| formula | system | functional | remark | stable charge state q for E_F anywhere in the In₀.₅Ga₀.₅As band gap [e] |
|---|---|---|---|---|
| interstitial H near the interface of Al2O3 on cation-terminated In0.5Ga0.5As(001) | 4.4 Å into the amorphous Al2O3 from interface 1, the upper cation-terminated (001) face of In0.5Ga0.5As against Al2O3, bonded to 1 O at charge +1, bonded to 1 Al at charge -1 | HSE06 | one site in one model; shallow levels aren't counted; its depth differs with its charge | 1 |